Calculated properties

| Compound | System | Theory | Remark | Result |
|---|---|---|---|---|
| a-Al2O3 with a surface OH coverage of 7.2 per nm² | reaction O-H* + MoCl5 → O-MoCl4* + HCl at a full inhibitor layer of ethanethiol (bound by EtSH + OH* → C2H5S* + H2O; 4.5 per nm²), less one molecule per cell,, supercell area of 1.11 nm² | HSE06-D3(BJ)//r2SCAN+rVV10 | not checked against measurements; one patch of a glass that a learned potential made; the slab has a lower form | transition-state level, with the zero of energy at the separated reactants -0.78 eV; barrier height measured from the adsorbed state 0.79 eV; ΔE_TS = E_TS(with inhibitor) − E_TS(without inhibitor), best site on each surface 0.67 eV; ΔE, separated reactants → adsorbed products -1.61 eV; energy of the separated products relative to the separated reactants -1.44 eV |
| a-SiO2 with a surface OH coverage of 4.1 per nm² | reaction O-[C3H9Si]* + Ru(acac)3 → O-Ru(acac)2* + [C3H9Si]acac (Ru(acac)3 = tris(acetylacetonato)ruthenium) at a full inhibitor layer of (dimethylamino)trimethylsilane (bound by SiMe3(NMe2) + H* → SiC3H9* + C2H7N; 2.8 per nm²), less one molecule per cell,, supercell area of 1.45 nm² | optB88-vdW//r2SCAN+rVV10 | not checked against measurements; a higher saddle may lie on the way; one patch of a glass that a learned potential made; the slab has a lower form | transition-state level, with the zero of energy at the separated reactants 2.16 eV |
| Ru (0001), bare | reaction AlMe3 → C3H8Al* + H* (by C-H scission; AlMe3 = trimethylaluminium) at a full inhibitor layer of acetic acid (bound by AcOH → C2H3O2* + ½ H2; 7.6 per nm²), less one molecule per cell,, supercell area of 1.57 nm² | optB88-vdW//r2SCAN+rVV10 | not checked against measurements; an unconfirmed saddle; the inhibitors move aside, over an unknown barrier | transition-state level, with the zero of energy at the separated reactants -0.14 eV; barrier height measured from the adsorbed state 0.61 eV; ΔE_TS = E_TS(with inhibitor) − E_TS(without inhibitor), best site on each surface 0.96 eV |
| W (110), bare | reaction Hf(NMe2)4 → C8H23HfN4* + H* (by C-H scission; Hf(NMe2)4 = tetrakis(dimethylamido)hafnium) at a full inhibitor layer of acetic acid (bound by AcOH → C2H3O2* + ½ H2; 7.4 per nm²), supercell area of 1.48 nm² | r2SCAN+rVV10 | not checked against measurements; the inhibitors move aside, over an unknown barrier | transition-state level, with the zero of energy at the separated reactants 2.03 eV; barrier height measured from the adsorbed state 2.64 eV; ΔE_TS = E_TS(with inhibitor) − E_TS(without inhibitor), best site on each surface 5.65 eV; ΔE, separated reactants → adsorbed products 0.89 eV |
| amorphous Si3N4 with 4.3 NH2 and 4.3 NH per nm² | reaction [C2H3O2]* + Ru(C6H6)(chd) → [C2H3O2]Ru(C6H6)* + chd (Ru(C6H6)(chd) = (benzene)(1,3-cyclohexadiene)ruthenium) at a full inhibitor layer of acetic acid (bound by AcOH + NH2* → C2H3O2* + NH3; 4.3 per nm²), less one molecule per cell,, 1.16 nm² cell | rev-vdW-DF2//r2SCAN+rVV10 | not checked against measurements; from a constrained structure, not a true saddle; its edge-sharing tetrahedra may be unusually reactive; one patch of a glass that a learned potential made; the slab has a lower form; the true top may be higher | transition-state level, with the zero of energy at the separated reactants 2.16 eV; barrier height measured from the adsorbed state 2.88 eV |
| bare Cu(111) | reaction Si2Cl6 → Si(SiCl3)Cl2* + Cl* at a full inhibitor layer of butanethiol (bound by BuSH → C4H9S* + ½ H2; 6.1 per nm²), less one molecule per cell,, 1.48 nm² cell | optB88-vdW//r2SCAN+rVV10 | not checked against measurements | transition-state level, with the zero of energy at the separated reactants 0.71 eV; barrier height measured from the adsorbed state 1.52 eV; ΔE_TS = E_TS(with inhibitor) − E_TS(without inhibitor), best site on each surface 0.57 eV |
| a-HfO2 with a surface OH coverage of 6.7 per nm² | reaction O-H* + Hf(NEtMe)4 → O-Hf(NEtMe)3* + HNEtMe (Hf(NEtMe)4 = tetrakis(ethylmethylamido)hafnium) at a full inhibitor layer of butylphosphonic acid (bound by BuPO3H2 + OH* → PC4H10O3* + H2O; 3.3 per nm²), less one molecule per cell,, supercell area of 1.19 nm² | r2SCAN+rVV10 | not checked against measurements; one patch of a glass that a learned potential made | transition-state level, with the zero of energy at the separated reactants -1.03 eV; barrier height measured from the adsorbed state 0.30 eV; ΔE_TS = E_TS(with inhibitor) − E_TS(without inhibitor), best site on each surface 1.13 eV; ΔE, separated reactants → adsorbed products -1.18 eV; energy of the separated products relative to the separated reactants -1.57 eV |
| clean TiN(100) | reaction MoO2Cl2 → MoO2Cl* + Cl* at a full inhibitor layer of thiophene (bound by thiophene → C4H3S* + ½ H2; 3.9 per nm²), supercell area of 1.78 nm² | rev-vdW-DF2//r2SCAN+rVV10 | not checked against measurements; an unconfirmed saddle; its electronic state is in doubt; other bonds change too | transition-state level, with the zero of energy at the separated reactants -1.48 eV; ΔE_TS = E_TS(with inhibitor) − E_TS(without inhibitor), best site on each surface 1.77 eV |
| a-Ta2O5 with a surface OH coverage of 4.7 per nm² | reaction O-H* + MoO2Cl2 → O-MoO2Cl* + HCl at a full inhibitor layer of butanethiol (bound by BuSH + OH* → C4H9S* + H2O; 3.1 per nm²), supercell area of 1.27 nm² | rev-vdW-DF2//r2SCAN+rVV10 | not checked against measurements; one patch of a glass that a learned potential made; the slab has a lower form | transition-state level, with the zero of energy at the separated reactants 0.18 eV; barrier height measured from the adsorbed state 0.92 eV; ΔE_TS = E_TS(with inhibitor) − E_TS(without inhibitor), best site on each surface 1.32 eV; ΔE, separated reactants → adsorbed products -0.23 eV; energy of the separated products relative to the separated reactants 0.04 eV |
| Mo (110), bare | reaction MoOCl4 → MoCl4* + O* at a full inhibitor layer of butylphosphonic acid (bound by BuPO3H2 → PC4H10O3* + ½ H2; 5.9 per nm²), supercell area of 1.54 nm² | rev-vdW-DF2//r2SCAN+rVV10 | not checked against measurements; its electronic state is in doubt; other bonds change too; the inhibitors move aside, over an unknown barrier; the top may be a constrained point on the way into the layer | transition-state level, with the zero of energy at the separated reactants 7.05 eV; ΔE_TS = E_TS(with inhibitor) − E_TS(without inhibitor), best site on each surface 12.71 eV |